Computed values

Compound	Space group	System	Method	Remark	Length of the most stretched Ga–As bond at 16% compressive strain [Å]	Length of the most stretched Ga–As bond at 16.6% compressive strain [Å]	Length of the most stretched Ga–As bond at 18% compressive strain [Å]
GaAs	#216	under [110] uniaxial compressive stress	r²SCAN	past the first instability in r2SCAN	2.431	2.431	2.435